{"compound": "Sc6Fe2Bi", "space_group": "#71", "method": "DFT-r2SCAN", "intraband plasma frequency [eV]": 1.68, "Fermi velocity v_F (rms) [×10⁵ m/s]": 1.91, "ρ·λ [×10⁻¹⁶ Ω m²]": 36.8, "minimum plasma frequency [eV]": 1.28, "maximum Drude plasma frequency [eV]": 2.07, "ρ_0λ along the best axis [×10⁻¹⁶ Ω m²]": 23.9}
{"compound": "Cu5SeS2", "space_group": "#139", "method": "r2SCAN+rVV10", "intraband plasma frequency [eV]": 2.95, "Fermi velocity v_F (rms) [×10⁵ m/s]": 3.33, "ρ·λ [×10⁻¹⁶ Ω m²]": 19.9, "minimum plasma frequency [eV]": 1.44, "maximum Drude plasma frequency [eV]": 3.47, "ρ_0λ along the best axis [×10⁻¹⁶ Ω m²]": 15.0}
{"compound": "CaY4Al5", "space_group": "#123", "method": "DFT-r2SCAN", "intraband plasma frequency [eV]": 3.42, "Fermi velocity v_F (rms) [×10⁵ m/s]": 5.15, "ρ·λ [×10⁻¹⁶ Ω m²]": 24.2, "minimum plasma frequency [eV]": 2.61, "maximum Drude plasma frequency [eV]": 3.76, "ρ_0λ along the best axis [×10⁻¹⁶ Ω m²]": 19.6}
{"compound": "La3In2Sn", "space_group": "P-3m1", "method": "DFT-r2SCAN", "intraband plasma frequency [eV]": 3.01, "Fermi velocity v_F (rms) [×10⁵ m/s]": 4.89, "ρ·λ [×10⁻¹⁶ Ω m²]": 30.0, "minimum plasma frequency [eV]": 2.96, "maximum Drude plasma frequency [eV]": 3.12, "ρ_0λ along the best axis [×10⁻¹⁶ Ω m²]": 29.4}
{"compound": "Y6SiP2Te3", "space_group": "C2/m", "method": "r2SCAN+rVV10", "intraband plasma frequency [eV]": 3.63, "Fermi velocity v_F (rms) [×10⁵ m/s]": 6.56, "ρ·λ [×10⁻¹⁶ Ω m²]": 25.4, "minimum plasma frequency [eV]": 2.67, "maximum Drude plasma frequency [eV]": 4.13, "ρ_0λ along the best axis [×10⁻¹⁶ Ω m²]": 19.6}
{"compound": "La2MoC2", "space_group": "#136", "method": "DFT-r2SCAN", "intraband plasma frequency [eV]": 2.27, "Fermi velocity v_F (rms) [×10⁵ m/s]": 2.76, "ρ·λ [×10⁻¹⁶ Ω m²]": 28.8, "minimum plasma frequency [eV]": 0.95, "maximum Drude plasma frequency [eV]": 2.69, "ρ_0λ along the best axis [×10⁻¹⁶ Ω m²]": 20.7}
{"compound": "Sr2LaPtO6", "space_group": "#225", "method": "DFT-r2SCAN", "intraband plasma frequency [eV]": 1.86, "Fermi velocity v_F (rms) [×10⁵ m/s]": 2.36, "ρ·λ [×10⁻¹⁶ Ω m²]": 35.0, "spin polarization of the current [%]": -99}
{"compound": "Y10In3Bi3", "space_group": "#189", "method": "DFT-r2SCAN", "intraband plasma frequency [eV]": 1.40, "Fermi velocity v_F (rms) [×10⁵ m/s]": 2.36, "ρ·λ [×10⁻¹⁶ Ω m²]": 63.0, "minimum plasma frequency [eV]": 1.12, "maximum Drude plasma frequency [eV]": 1.53, "ρ_0λ along the best axis [×10⁻¹⁶ Ω m²]": 55.8}
{"compound": "CaLa2Cu", "space_group": "#63", "method": "DFT-r2SCAN", "intraband plasma frequency [eV]": 2.47, "Fermi velocity v_F (rms) [×10⁵ m/s]": 2.88, "ρ·λ [×10⁻¹⁶ Ω m²]": 24.5, "minimum plasma frequency [eV]": 2.09, "maximum Drude plasma frequency [eV]": 2.75, "ρ_0λ along the best axis [×10⁻¹⁶ Ω m²]": 20.9}
{"compound": "Sc3In2Te6", "space_group": "#12", "method": "r2SCAN+rVV10", "intraband plasma frequency [eV]": 2.07, "Fermi velocity v_F (rms) [×10⁵ m/s]": 4.17, "ρ·λ [×10⁻¹⁶ Ω m²]": 50.6, "minimum plasma frequency [eV]": 1.84, "maximum Drude plasma frequency [eV]": 2.29, "ρ_0λ along the best axis [×10⁻¹⁶ Ω m²]": 41.6}
{"compound": "Ni2PtIn", "space_group": "#139", "method": "DFT-r2SCAN", "intraband plasma frequency [eV]": 4.45, "Fermi velocity v_F (rms) [×10⁵ m/s]": 3.90, "ρ·λ [×10⁻¹⁶ Ω m²]": 10.9, "minimum plasma frequency [eV]": 3.93, "maximum Drude plasma frequency [eV]": 5.34, "ρ_0λ along the best axis [×10⁻¹⁶ Ω m²]": 7.64}
{"compound": "Au8Ga", "space_group": "#71", "method": "DFT-r2SCAN", "intraband plasma frequency [eV]": 6.83, "Fermi velocity v_F (rms) [×10⁵ m/s]": 10.1, "ρ·λ [×10⁻¹⁶ Ω m²]": 11.1, "minimum plasma frequency [eV]": 6.61, "maximum Drude plasma frequency [eV]": 7.14, "ρ_0λ along the best axis [×10⁻¹⁶ Ω m²]": 10.1}
{"compound": "Y8C3S", "space_group": "#166", "method": "r2SCAN+rVV10", "intraband plasma frequency [eV]": 2.37, "Fermi velocity v_F (rms) [×10⁵ m/s]": 3.11, "ρ·λ [×10⁻¹⁶ Ω m²]": 29.0, "minimum plasma frequency [eV]": 1.45, "maximum Drude plasma frequency [eV]": 2.72, "ρ_0λ along the best axis [×10⁻¹⁶ Ω m²]": 22.4}
{"compound": "Co2Rh3Ir4", "space_group": "C2/m", "method": "DFT-r2SCAN", "intraband plasma frequency [eV]": 4.35, "Fermi velocity v_F (rms) [×10⁵ m/s]": 3.10, "ρ·λ [×10⁻¹⁶ Ω m²]": 9.43, "minimum plasma frequency [eV]": 2.79, "maximum Drude plasma frequency [eV]": 5.98, "ρ_0λ along the best axis [×10⁻¹⁶ Ω m²]": 5.47}
{"compound": "Ni4PdIn", "space_group": "F-43m", "method": "DFT-r2SCAN", "intraband plasma frequency [eV]": 5.18, "Fermi velocity v_F (rms) [×10⁵ m/s]": 4.19, "ρ·λ [×10⁻¹⁶ Ω m²]": 8.51, "spin polarization of the current [%]": 22}
{"compound": "Y2ZrIr3", "space_group": "#194", "method": "DFT-r2SCAN", "intraband plasma frequency [eV]": 2.87, "Fermi velocity v_F (rms) [×10⁵ m/s]": 3.48, "ρ·λ [×10⁻¹⁶ Ω m²]": 24.1, "minimum plasma frequency [eV]": 2.15, "maximum Drude plasma frequency [eV]": 3.93, "ρ_0λ along the best axis [×10⁻¹⁶ Ω m²]": 16.7}
{"compound": "Hf3TaB4", "space_group": "Pm", "method": "DFT-r2SCAN", "intraband plasma frequency [eV]": 4.67, "Fermi velocity v_F (rms) [×10⁵ m/s]": 5.51, "ρ·λ [×10⁻¹⁶ Ω m²]": 12.9, "minimum plasma frequency [eV]": 3.50, "maximum Drude plasma frequency [eV]": 6.33, "ρ_0λ along the best axis [×10⁻¹⁶ Ω m²]": 7.13}
{"compound": "MgRh4Sn3", "space_group": "#139", "method": "DFT-r2SCAN", "intraband plasma frequency [eV]": 4.89, "Fermi velocity v_F (rms) [×10⁵ m/s]": 5.89, "ρ·λ [×10⁻¹⁶ Ω m²]": 13.7, "minimum plasma frequency [eV]": 4.21, "maximum Drude plasma frequency [eV]": 6.03, "ρ_0λ along the best axis [×10⁻¹⁶ Ω m²]": 10.6}
{"compound": "CaMgPd2In4", "space_group": "#38", "method": "DFT-r2SCAN", "intraband plasma frequency [eV]": 4.82, "Fermi velocity v_F (rms) [×10⁵ m/s]": 7.59, "ρ·λ [×10⁻¹⁶ Ω m²]": 17.2, "minimum plasma frequency [eV]": 4.24, "maximum Drude plasma frequency [eV]": 5.50, "ρ_0λ along the best axis [×10⁻¹⁶ Ω m²]": 13.7}
{"compound": "ordered MoAs0.5P1.5", "space_group": "#8", "method": "DFT-r2SCAN", "intraband plasma frequency [eV]": 2.13, "Fermi velocity v_F (rms) [×10⁵ m/s]": 3.99, "ρ·λ [×10⁻¹⁶ Ω m²]": 48.3, "minimum plasma frequency [eV]": 1.86, "maximum Drude plasma frequency [eV]": 2.46, "ρ_0λ along the best axis [×10⁻¹⁶ Ω m²]": 34.8}
{"compound": "YAu2Sn", "space_group": "#194", "method": "DFT-r2SCAN", "intraband plasma frequency [eV]": 4.63, "Fermi velocity v_F (rms) [×10⁵ m/s]": 6.85, "ρ·λ [×10⁻¹⁶ Ω m²]": 16.6, "minimum plasma frequency [eV]": 3.56, "maximum Drude plasma frequency [eV]": 5.08, "ρ_0λ along the best axis [×10⁻¹⁶ Ω m²]": 13.8}
{"compound": "Zr2NiPt", "space_group": "#38", "method": "DFT-r2SCAN", "intraband plasma frequency [eV]": 3.75, "Fermi velocity v_F (rms) [×10⁵ m/s]": 4.62, "ρ·λ [×10⁻¹⁶ Ω m²]": 16.9, "minimum plasma frequency [eV]": 3.35, "maximum Drude plasma frequency [eV]": 4.35, "ρ_0λ along the best axis [×10⁻¹⁶ Ω m²]": 12.4}
{"compound": "La2IrZn", "space_group": "#11", "method": "DFT-r2SCAN", "intraband plasma frequency [eV]": 3.58, "Fermi velocity v_F (rms) [×10⁵ m/s]": 3.88, "ρ·λ [×10⁻¹⁶ Ω m²]": 16.0, "minimum plasma frequency [eV]": 3.11, "maximum Drude plasma frequency [eV]": 4.03, "ρ_0λ along the best axis [×10⁻¹⁶ Ω m²]": 13.0}
{"compound": "Ca4Rh7P6", "space_group": "#229", "method": "DFT-r2SCAN", "intraband plasma frequency [eV]": 1.91, "Fermi velocity v_F (rms) [×10⁵ m/s]": 2.27, "ρ·λ [×10⁻¹⁶ Ω m²]": 33.1}
{"compound": "BaSn4", "space_group": "#63", "method": "DFT-r2SCAN", "intraband plasma frequency [eV]": 4.97, "Fermi velocity v_F (rms) [×10⁵ m/s]": 7.64, "ρ·λ [×10⁻¹⁶ Ω m²]": 16.5, "minimum plasma frequency [eV]": 4.56, "maximum Drude plasma frequency [eV]": 5.62, "ρ_0λ along the best axis [×10⁻¹⁶ Ω m²]": 13.8}
{"compound": "Ta4CuP", "space_group": "P4/mcc", "method": "DFT-r2SCAN", "intraband plasma frequency [eV]": 3.37, "Fermi velocity v_F (rms) [×10⁵ m/s]": 3.09, "ρ·λ [×10⁻¹⁶ Ω m²]": 14.3, "minimum plasma frequency [eV]": 3.37, "maximum Drude plasma frequency [eV]": 3.38, "ρ_0λ along the best axis [×10⁻¹⁶ Ω m²]": 13.8}
{"compound": "TiIr", "space_group": "#38", "method": "DFT-r2SCAN", "intraband plasma frequency [eV]": 3.85, "Fermi velocity v_F (rms) [×10⁵ m/s]": 3.12, "ρ·λ [×10⁻¹⁶ Ω m²]": 11.5, "minimum plasma frequency [eV]": 3.26, "maximum Drude plasma frequency [eV]": 4.23, "ρ_0λ along the best axis [×10⁻¹⁶ Ω m²]": 10.1}
{"compound": "Lu4Ir7Ge6", "space_group": "#229", "method": "DFT-r2SCAN", "intraband plasma frequency [eV]": 2.67, "Fermi velocity v_F (rms) [×10⁵ m/s]": 3.90, "ρ·λ [×10⁻¹⁶ Ω m²]": 28.9}
{"compound": "Y2MnGa6", "space_group": "#225", "method": "DFT-r2SCAN", "intraband plasma frequency [eV]": 4.38, "Fermi velocity v_F (rms) [×10⁵ m/s]": 7.42, "ρ·λ [×10⁻¹⁶ Ω m²]": 20.3, "spin polarization of the current [%]": -17}
{"compound": "Sc8MnGa2", "space_group": "#71", "method": "DFT-r2SCAN", "intraband plasma frequency [eV]": 1.20, "Fermi velocity v_F (rms) [×10⁵ m/s]": 1.49, "ρ·λ [×10⁻¹⁶ Ω m²]": 56.8, "minimum plasma frequency [eV]": 0.77, "maximum Drude plasma frequency [eV]": 1.38, "ρ_0λ along the best axis [×10⁻¹⁶ Ω m²]": 39.2}
{"compound": "ZrZnInGa", "space_group": "#47", "method": "DFT-r2SCAN", "intraband plasma frequency [eV]": 5.72, "Fermi velocity v_F (rms) [×10⁵ m/s]": 9.49, "ρ·λ [×10⁻¹⁶ Ω m²]": 15.0, "minimum plasma frequency [eV]": 5.52, "maximum Drude plasma frequency [eV]": 5.95, "ρ_0λ along the best axis [×10⁻¹⁶ Ω m²]": 13.9}
{"compound": "NiPdCuSn", "space_group": "#119", "method": "DFT-r2SCAN", "intraband plasma frequency [eV]": 6.61, "Fermi velocity v_F (rms) [×10⁵ m/s]": 7.70, "ρ·λ [×10⁻¹⁶ Ω m²]": 9.55, "minimum plasma frequency [eV]": 5.80, "maximum Drude plasma frequency [eV]": 7.99, "ρ_0λ along the best axis [×10⁻¹⁶ Ω m²]": 6.89}